(-111)-oriented monoclinic HfO2 after surface hydroxylation (2.3 × 10¹⁴ terminal and 2.3 × 10¹⁴ bridging OH groups/cm²), C atom (bonded to 2 H, C and Ru; one of 2 alike) of intact adsorbed tricarbonyl(2,3-dimethylbutadiene)ruthenium, areal coverage of 0.76 per square nanometer by HSE06 ΔSCF on r2SCAN+rVV10 geometries (remark: its lab check passed, but had no case like this) => core-level C 1s binding energy (from the vacuum level of the adsorbate-free surface, calibrated to one measured line) 289.81 eV